Relaxed structures from a DFT study of these cases:
- the reaction Fe* + Cl* + CH4(g) → Fe(CH3)* + HCl(g) at a top Fe atom (originally bonded to 5 Cl) on FeCl2(10-14)
- the reaction Fe(CH3)* + Cl* → Fe vacancy + FeCl(CH3)(g) at a top Fe atom (originally bonded to 5 Cl) on FeCl2(10-14)
- the reaction Fe* + 2 Cl* → Fe vacancy + FeCl2(g) at a top Fe atom (originally bonded to 5 Cl) on FeCl2(10-14)
- the reaction Fe* + 2 Cl* + CH4(g) → Fe vacancy + FeCl(CH3)(g) + HCl(g) at a top Fe atom (originally bonded to 5 Cl) on FeCl2(10-14)
- the etch reaction FeCl2(s) + CH4(g) → FeCl(CH3)(g) + HCl(g) of bulk FeCl2 (C2/m)
- a top Fe atom (originally bonded to 5 Cl) carrying 1 CH3 (the surface has 1 Cl fewer) on FeCl2(10-14)

They can include metastable forms and reference structures, such as a clean host or a free molecule. Learned potentials proposed many of the starting structures, and made any amorphous part.

A slab (1 C, 47 Cl, 24 Fe and 3 H atoms, net moment 96 μB), relaxed in r2SCAN+rVV10 with the first 18 atoms held:
75
Lattice="12.7054 0 0 4.7494 11.7843 0 0 0 27.5" pbc="T T F"
Cl 12.694 0.236 6
Cl 2.897 2.197 6.006
Cl 5.807 4.163 6.002
Cl 8.714 6.128 6.001
Cl 11.624 8.093 6
Cl 14.535 10.052 6.007
Cl 7.803 0.85 6.391
Cl 10.709 2.814 6.392
Cl 13.62 4.779 6.391
Cl 3.822 6.742 6.392
Cl 6.731 8.708 6.392
Cl 9.64 10.672 6.392
Fe 10.369 0.434 6.54
Fe 13.275 2.403 6.539
Fe 3.48 4.364 6.538
Fe 6.388 6.33 6.539
Fe 9.296 8.295 6.538
Fe 12.207 10.258 6.539
Cl 10.181 0.478 8.924
Fe 7.806 0.952 8.853
Cl 5.412 1.395 8.942
Cl 13.078 2.446 8.919
Fe 10.695 2.927 8.867
Cl 8.316 3.365 8.892
Cl 3.289 4.417 8.916
Fe 13.61 4.884 8.854
Cl 11.222 5.34 8.899
Cl 6.197 6.377 8.921
Fe 3.816 6.862 8.863
Cl 14.132 7.302 8.894
Cl 9.108 8.33 8.92
Fe 6.718 8.814 8.88
Cl 4.343 9.271 8.931
Cl 12.012 10.302 8.924
Fe 9.622 10.762 8.862
Cl 7.247 11.222 8.921
Cl 2.928 1.926 11.346
Cl 5.819 3.857 11.345
Cl 13.602 4.935 11.339
Cl 8.716 5.779 11.348
Cl 7.799 1.017 11.363
Fe 5.338 1.434 11.437
Cl 10.688 2.981 11.367
Fe 8.232 3.393 11.395
Fe 11.173 5.356 11.39
Cl 3.812 6.912 11.357
Fe 14.082 7.31 11.384
Cl 11.629 7.751 11.363
Cl 6.732 8.894 11.387
Cl 14.537 9.701 11.352
Cl 9.606 10.809 11.379
Fe 7.236 11.292 11.429
Cl 4.779 11.693 11.385
Fe 4.31 9.293 11.459
H 14.836 11.717 13.381
Fe 12.569 0.526 13.738
Fe 2.945 2.061 13.737
Fe 5.9 3.984 13.716
Fe 8.73 6.014 13.727
Fe 11.649 7.906 13.75
Fe 14.6 9.627 13.726
Cl 5.355 1.467 13.828
Cl 8.22 3.452 13.889
Cl 11.058 5.425 13.877
Cl 13.98 7.22 13.868
Cl 4.162 9.257 13.906
Cl 7.014 11.523 13.923
Cl 13.393 2.63 14.243
C 10.634 0.309 14.269
Cl 3.655 4.242 14.284
Cl 6.515 6.234 14.288
Cl 9.423 8.247 14.25
Cl 12.452 10.07 14.41
H 10.14 1.258 14.501
H 15.257 11.448 15.147

A slab (1 C, 47 Cl, 24 Fe and 3 H atoms, net moment 96 μB), relaxed in r2SCAN+rVV10 with the first 18 atoms held:
75
Lattice="12.7054 0 0 4.7494 11.7843 0 0 0 27.5" pbc="T T F"
Cl 12.694 0.236 6
Cl 2.897 2.197 6.006
Cl 5.807 4.163 6.002
Cl 8.714 6.128 6.001
Cl 11.624 8.093 6
Cl 14.535 10.052 6.007
Cl 7.803 0.85 6.391
Cl 10.709 2.814 6.392
Cl 13.62 4.779 6.391
Cl 3.822 6.742 6.392
Cl 6.731 8.708 6.392
Cl 9.64 10.672 6.392
Fe 10.369 0.434 6.54
Fe 13.275 2.403 6.539
Fe 3.48 4.364 6.538
Fe 6.388 6.33 6.539
Fe 9.296 8.295 6.538
Fe 12.207 10.258 6.539
Cl 10.169 0.481 8.923
Fe 7.786 0.958 8.863
Cl 5.411 1.411 8.9
Cl 13.078 2.443 8.919
Fe 10.698 2.919 8.864
Cl 8.319 3.372 8.901
Cl 3.288 4.413 8.916
Fe 13.61 4.883 8.853
Cl 11.221 5.335 8.898
Cl 6.199 6.379 8.921
Fe 3.813 6.855 8.858
Cl 14.127 7.299 8.888
Cl 9.098 8.349 8.923
Fe 6.709 8.821 8.886
Cl 4.339 9.267 8.921
Cl 12.01 10.305 8.923
Fe 9.626 10.783 8.866
Cl 7.242 11.238 8.923
Cl 2.906 1.896 11.332
Cl 13.599 4.931 11.339
Cl 8.715 5.785 11.339
Cl 3.806 6.907 11.345
Cl 14.52 9.694 11.349
Cl 7.787 1.022 11.37
Fe 5.336 1.441 11.405
Cl 10.697 2.975 11.373
Fe 8.262 3.397 11.395
Cl 5.813 3.828 11.351
Fe 11.169 5.354 11.387
Fe 14.076 7.304 11.379
Cl 11.625 7.749 11.358
Cl 6.719 8.883 11.39
Cl 9.622 10.854 11.373
Fe 7.18 11.276 11.421
Cl 4.721 11.679 11.365
Fe 4.29 9.299 11.453
H 14.861 11.73 13.386
Fe 12.627 0.405 13.75
Fe 2.962 2.107 13.713
Fe 5.864 4.016 13.735
Fe 8.74 6.026 13.716
Fe 11.659 7.916 13.743
Fe 14.604 9.644 13.723
Cl 5.277 1.49 13.881
Cl 8.186 3.459 13.879
Cl 11.057 5.417 13.874
Cl 13.977 7.231 13.864
Cl 4.16 9.237 13.906
Cl 7.019 11.427 13.862
Cl 13.454 2.575 14.208
Cl 9.438 8.255 14.247
C 10.676 0.302 14.272
Cl 3.67 4.322 14.323
Cl 6.529 6.273 14.257
Cl 12.455 10.088 14.397
H 10.217 1.27 14.496
H 15.26 11.454 15.154

A slab (1 C, 47 Cl, 24 Fe and 3 H atoms, net moment 96 μB), relaxed in r2SCAN+rVV10 with the first 18 atoms held:
75
Lattice="12.7054 0 0 4.7494 11.7843 0 0 0 27.5" pbc="T T F"
Cl 12.694 0.236 6
Cl 2.897 2.197 6.006
Cl 5.807 4.163 6.002
Cl 8.714 6.128 6.001
Cl 11.624 8.093 6
Cl 14.535 10.052 6.007
Cl 7.803 0.85 6.391
Cl 10.709 2.814 6.392
Cl 13.62 4.779 6.391
Cl 3.822 6.742 6.392
Cl 6.731 8.708 6.392
Cl 9.64 10.672 6.392
Fe 10.369 0.434 6.54
Fe 13.275 2.403 6.539
Fe 3.48 4.364 6.538
Fe 6.388 6.33 6.539
Fe 9.296 8.295 6.538
Fe 12.207 10.258 6.539
Cl 10.169 0.483 8.922
Fe 7.785 0.959 8.863
Cl 5.409 1.41 8.9
Cl 13.077 2.446 8.919
Fe 10.697 2.921 8.865
Cl 8.317 3.374 8.901
Cl 3.286 4.415 8.917
Fe 13.609 4.885 8.856
Cl 11.222 5.337 8.902
Cl 6.199 6.378 8.921
Fe 3.814 6.858 8.859
Cl 14.126 7.302 8.889
Cl 9.099 8.345 8.922
Fe 6.708 8.819 8.881
Cl 4.337 9.267 8.915
Cl 12.01 10.305 8.923
Fe 9.625 10.779 8.865
Cl 7.245 11.233 8.919
Cl 2.904 1.884 11.328
Cl 5.808 3.827 11.347
Cl 13.601 4.935 11.346
Cl 8.715 5.788 11.342
Cl 3.805 6.917 11.348
Cl 7.786 1.023 11.37
Fe 5.338 1.436 11.402
Cl 10.692 2.976 11.373
Fe 8.256 3.401 11.394
Fe 11.169 5.352 11.393
Fe 14.077 7.308 11.375
Cl 11.625 7.749 11.362
Cl 6.716 8.882 11.384
Fe 4.289 9.312 11.446
Cl 14.521 9.704 11.352
Cl 9.628 10.848 11.372
Fe 7.189 11.272 11.424
Cl 4.727 11.684 11.351
H 10.019 0.012 13.434
Fe 12.613 0.261 13.741
Fe 2.926 2.089 13.713
Fe 5.841 4.024 13.73
Fe 8.736 6.018 13.721
Fe 11.661 7.918 13.748
Fe 14.602 9.674 13.723
Cl 5.256 1.493 13.876
Cl 8.171 3.461 13.878
Cl 11.058 5.414 13.878
Cl 13.985 7.253 13.865
Cl 4.166 9.269 13.914
Cl 7.033 11.383 13.869
Cl 13.418 2.49 14.19
C 10.66 0.33 14.283
Cl 3.636 4.315 14.292
Cl 6.52 6.271 14.259
Cl 9.439 8.247 14.254
Cl 12.45 10.099 14.395
H 10.327 1.357 14.465
H 15.174 11.554 15.197

A slab (1 C, 47 Cl, 24 Fe and 3 H atoms, net moment 94 μB), relaxed in r2SCAN+rVV10 with the first 18 atoms held:
75
Lattice="12.7054 0 0 4.7494 11.7843 0 0 0 27.5" pbc="T T F"
Cl 12.694 0.236 6
Cl 2.897 2.197 6.006
Cl 5.807 4.163 6.002
Cl 8.714 6.128 6.001
Cl 11.624 8.093 6
Cl 14.535 10.052 6.007
Cl 7.803 0.85 6.391
Cl 10.709 2.814 6.392
Cl 13.62 4.779 6.391
Cl 3.822 6.742 6.392
Cl 6.731 8.708 6.392
Cl 9.64 10.672 6.392
Fe 10.369 0.434 6.54
Fe 13.275 2.403 6.539
Fe 3.48 4.364 6.538
Fe 6.388 6.33 6.539
Fe 9.296 8.295 6.538
Fe 12.207 10.258 6.539
Cl 10.164 0.493 8.922
Fe 7.775 0.968 8.865
Cl 5.4 1.408 8.905
Cl 13.076 2.45 8.92
Fe 10.692 2.929 8.859
Cl 8.31 3.383 8.902
Cl 3.284 4.418 8.924
Fe 13.609 4.884 8.859
Cl 11.225 5.346 8.909
Cl 6.194 6.367 8.922
Fe 3.817 6.86 8.864
Cl 14.13 7.298 8.893
Cl 9.102 8.339 8.921
Fe 6.707 8.808 8.88
Cl 4.337 9.265 8.884
Cl 12.015 10.306 8.921
Fe 9.63 10.775 8.857
Cl 7.243 11.226 8.921
Cl 14.535 9.715 11.309
Cl 4.752 11.696 11.345
Cl 7.784 1.028 11.368
Fe 5.315 1.42 11.416
Cl 2.887 1.877 11.363
Cl 10.688 2.988 11.362
Fe 8.245 3.404 11.395
Cl 5.789 3.813 11.367
Cl 13.604 4.941 11.362
Fe 11.168 5.36 11.399
Cl 8.712 5.792 11.358
Cl 3.809 6.958 11.374
Fe 14.083 7.313 11.377
Cl 11.634 7.756 11.378
Cl 6.703 8.846 11.369
Fe 4.305 9.357 11.398
Cl 9.635 10.835 11.355
Fe 7.179 11.247 11.413
H 10.193 0.002 13.334
Fe 2.923 1.94 13.746
Fe 8.729 5.995 13.74
Fe 14.581 9.664 13.655
Fe 0.042 0.035 13.766
Fe 5.801 3.989 13.753
Fe 11.68 7.921 13.761
Cl 7.142 11.25 13.829
Cl 5.282 1.456 13.894
Cl 8.162 3.458 13.883
Cl 11.074 5.409 13.883
Cl 14.02 7.28 13.884
H 10.692 1.556 13.964
Cl 4.183 9.52 13.954
C 10.855 0.483 14.08
Cl 3.572 4.204 14.304
Cl 6.495 6.241 14.268
Cl 9.457 8.221 14.287
Cl 13.397 2.134 14.406
Cl 12.474 10.14 14.37
H 10.591 0.191 15.102

A slab (1 C, 47 Cl, 24 Fe and 3 H atoms, net moment 96 μB), relaxed in r2SCAN+rVV10 with the first 18 atoms held:
75
Lattice="12.7054 0 0 4.7494 11.7843 0 0 0 27.5" pbc="T T F"
Cl 12.694 0.236 6
Cl 2.897 2.197 6.006
Cl 5.807 4.163 6.002
Cl 8.714 6.128 6.001
Cl 11.624 8.093 6
Cl 14.535 10.052 6.007
Cl 7.803 0.85 6.391
Cl 10.709 2.814 6.392
Cl 13.62 4.779 6.391
Cl 3.822 6.742 6.392
Cl 6.731 8.708 6.392
Cl 9.64 10.672 6.392
Fe 10.369 0.434 6.54
Fe 13.275 2.403 6.539
Fe 3.48 4.364 6.538
Fe 6.388 6.33 6.539
Fe 9.296 8.295 6.538
Fe 12.207 10.258 6.539
Cl 14.097 7.339 8.749
Fe 3.804 6.883 8.844
Cl 10.167 0.49 8.929
Fe 7.773 0.971 8.869
Cl 5.394 1.413 8.873
Cl 13.077 2.472 8.933
Fe 10.692 2.924 8.868
Cl 8.315 3.387 8.899
Cl 3.254 4.44 8.923
Fe 13.598 4.913 8.863
Cl 11.231 5.354 8.922
Cl 6.187 6.372 8.913
Cl 9.11 8.342 8.915
Fe 6.709 8.808 8.883
Cl 4.329 9.282 8.9
Cl 12.007 10.312 8.923
Fe 9.613 10.782 8.858
Cl 7.221 11.22 8.96
Fe 14.088 7.369 11.128
Cl 2.876 1.89 11.31
Cl 5.792 3.834 11.323
Cl 3.775 6.931 11.317
Cl 7.763 1.033 11.356
Fe 5.301 1.447 11.378
Cl 10.69 3.011 11.371
Fe 8.245 3.402 11.392
Cl 13.605 5.068 11.425
Fe 11.138 5.377 11.421
Cl 8.702 5.808 11.35
Cl 11.643 7.78 11.391
Cl 6.751 8.825 11.352
Fe 4.377 9.333 11.395
Cl 9.624 10.858 11.353
Cl 14.509 9.665 11.46
Fe 7.144 11.273 11.489
Cl 4.718 11.653 11.555
Fe 2.812 1.951 13.699
Fe 5.717 3.994 13.716
Fe 8.628 5.94 13.731
Fe 11.423 7.766 13.737
Fe 14.94 10.046 13.787
Cl 5.236 1.517 13.859
Cl 8.114 3.475 13.868
Cl 11.027 5.398 13.925
Cl 4.34 9.158 13.881
Cl 7.214 11.299 13.863
Cl 13.283 2.264 14.14
Cl 10.202 0.452 14.166
Cl 3.48 4.241 14.195
Cl 6.404 6.228 14.237
Cl 9.28 8.214 14.264
Fe 17.319 11.693 14.387
Cl 13.347 8.509 14.662
C 4.744 11.31 16.357
H 5.632 10.706 16.56
H 16.564 10.775 16.71
H 12.772 0.481 16.883

A slab (1 C, 47 Cl, 24 Fe and 3 H atoms, net moment 96 μB), relaxed in r2SCAN+rVV10 with the first 18 atoms held:
75
Lattice="12.7054 0 0 4.7494 11.7843 0 0 0 27.5" pbc="T T F"
Cl 12.694 0.236 6
Cl 2.897 2.197 6.006
Cl 5.807 4.163 6.002
Cl 8.714 6.128 6.001
Cl 11.624 8.093 6
Cl 14.535 10.052 6.007
Cl 7.803 0.85 6.391
Cl 10.709 2.814 6.392
Cl 13.62 4.779 6.391
Cl 3.822 6.742 6.392
Cl 6.731 8.708 6.392
Cl 9.64 10.672 6.392
Fe 10.369 0.434 6.54
Fe 13.275 2.403 6.539
Fe 3.48 4.364 6.538
Fe 6.388 6.33 6.539
Fe 9.296 8.295 6.538
Fe 12.207 10.258 6.539
Fe 3.807 6.881 8.846
Cl 14.099 7.337 8.76
Cl 10.166 0.489 8.929
Fe 7.772 0.972 8.872
Cl 5.395 1.411 8.874
Cl 13.08 2.469 8.933
Fe 10.696 2.921 8.867
Cl 8.316 3.387 8.904
Cl 3.255 4.439 8.924
Fe 13.598 4.911 8.861
Cl 11.23 5.352 8.923
Cl 6.188 6.371 8.914
Cl 9.114 8.34 8.914
Fe 6.71 8.809 8.881
Cl 4.33 9.279 8.895
Cl 12.008 10.311 8.923
Fe 9.614 10.779 8.858
Cl 7.224 11.221 8.957
Fe 14.087 7.372 11.144
Cl 2.875 1.89 11.313
Cl 5.797 3.831 11.324
Cl 3.778 6.938 11.323
Cl 6.752 8.823 11.348
Cl 7.76 1.025 11.361
Fe 5.299 1.446 11.38
Cl 10.694 3.004 11.369
Fe 8.249 3.389 11.394
Cl 13.605 5.063 11.424
Fe 11.141 5.37 11.424
Cl 8.706 5.804 11.355
Cl 11.641 7.773 11.395
Fe 4.38 9.341 11.388
Cl 9.624 10.858 11.355
Cl 14.509 9.671 11.456
Fe 7.14 11.271 11.488
Cl 4.724 11.657 11.542
Fe 2.816 1.952 13.701
Fe 5.718 4.005 13.716
Fe 8.645 5.932 13.73
Fe 11.444 7.727 13.747
Fe 14.961 10.032 13.784
Cl 5.234 1.519 13.863
Cl 8.116 3.47 13.87
Cl 11.038 5.365 13.927
Cl 4.369 9.168 13.884
Cl 7.21 11.293 13.864
Cl 10.218 0.437 14.174
Cl 13.291 2.246 14.16
Cl 3.481 4.245 14.189
Cl 6.417 6.231 14.23
Cl 9.313 8.194 14.301
Fe 17.33 11.675 14.423
Cl 13.43 8.388 14.603
C 4.727 11.329 16.401
H 5.701 10.899 16.648
H 16.646 10.64 16.721
H 12.557 0.498 16.921

A slab (1 C, 47 Cl, 24 Fe and 3 H atoms, net moment 96 μB), relaxed in r2SCAN+rVV10 with the first 18 atoms held:
75
Lattice="12.7054 0 0 4.7494 11.7843 0 0 0 27.5" pbc="T T F"
Cl 12.694 0.236 6
Cl 2.897 2.197 6.006
Cl 5.807 4.163 6.002
Cl 8.714 6.128 6.001
Cl 11.624 8.093 6
Cl 14.535 10.052 6.007
Cl 7.803 0.85 6.391
Cl 10.709 2.814 6.392
Cl 13.62 4.779 6.391
Cl 3.822 6.742 6.392
Cl 6.731 8.708 6.392
Cl 9.64 10.672 6.392
Fe 10.369 0.434 6.54
Fe 13.275 2.403 6.539
Fe 3.48 4.364 6.538
Fe 6.388 6.33 6.539
Fe 9.296 8.295 6.538
Fe 12.207 10.258 6.539
Cl 10.178 0.485 8.923
Fe 7.795 0.952 8.86
Cl 5.408 1.406 8.92
Cl 13.073 2.451 8.92
Fe 10.688 2.929 8.861
Cl 8.311 3.371 8.905
Cl 3.281 4.409 8.918
Fe 13.603 4.889 8.855
Cl 11.219 5.345 8.898
Cl 6.196 6.375 8.92
Fe 3.81 6.848 8.867
Cl 14.134 7.305 8.909
Cl 9.104 8.335 8.92
Fe 6.722 8.815 8.872
Cl 4.345 9.263 8.936
Cl 12.02 10.301 8.92
Fe 9.631 10.774 8.873
Cl 7.249 11.228 8.896
Cl 2.89 1.858 11.343
Cl 7.794 1.017 11.363
Fe 5.356 1.432 11.421
Cl 10.689 2.991 11.362
Fe 8.235 3.39 11.413
Cl 5.795 3.835 11.357
Cl 13.594 4.945 11.351
Fe 11.158 5.376 11.392
Cl 8.702 5.78 11.362
Cl 3.808 6.881 11.36
Fe 14.086 7.332 11.411
Cl 11.624 7.759 11.359
Cl 6.734 8.873 11.377
Cl 14.55 9.716 11.369
Cl 9.631 10.821 11.361
Fe 7.209 11.247 11.391
Cl 4.758 11.671 11.369
Fe 4.293 9.256 11.455
Fe 0.19 0.434 13.681
Fe 2.742 2.05 13.738
H 12.373 2.494 13.726
H 13.773 3.425 13.738
Fe 5.834 3.935 13.743
Fe 8.732 5.981 13.747
Fe 11.682 7.98 13.742
Cl 5.214 1.467 13.842
Fe 14.677 9.912 13.753
Cl 8.173 3.415 13.887
Cl 11.065 5.405 13.872
Cl 13.982 7.329 13.87
Cl 4.214 9.237 13.881
Cl 7.118 11.31 13.897
C 13.385 2.487 14.17
Cl 10.661 0.364 14.297
Cl 3.6 4.215 14.345
Cl 6.505 6.195 14.283
Cl 9.448 8.216 14.277
Cl 12.442 10.184 14.306
H 13.259 2.659 15.243

A molecule (1 C, 1 Cl, 1 Fe and 3 H atoms, net moment 4 μB), relaxed in r2SCAN+rVV10:
6
pbc="F F F"
Fe 0.108 1.092 0.346
Cl 0.395 3.063 1.15
C -0.097 -0.76 -0.283
H 0.267 -1.462 0.473
H -1.145 -0.999 -0.485
H 0.47 -0.935 -1.202
